{"compound": "Ga2O3 in the amorphous phase", "system": "O atom (neighbours Ga at 1.82 Å (which has 5 O), Ga at 1.84 Å (4 O), Ga at 1.89 Å (4 O); 3.07 Å from the defect) at an O vacancy (charge +2; the missing O was bonded to 3 Ga; nearest metals Ga at 2.2 Å, Ga at 2.4 Å, Ga at 2.7 Å, Ga at 3.4 Å and Ga at 3.5 Å), 1 eV smearing, energy calibration from the experimental ZnO peak position", "method": "r2SCAN with half a core hole", "remark": "not checked against measurements; a learned potential made the glass", "O K-edge absorption cross section at the 1st of 3 peaks [Mb]": 0.96, "O K-edge XANES peak height (absolute cross section, 2nd of 3 peaks) [Mb]": 1.13, "peak absorption cross section σ_peak at the oxygen K edge (3rd peak out of 3) [Mb]": 1.24}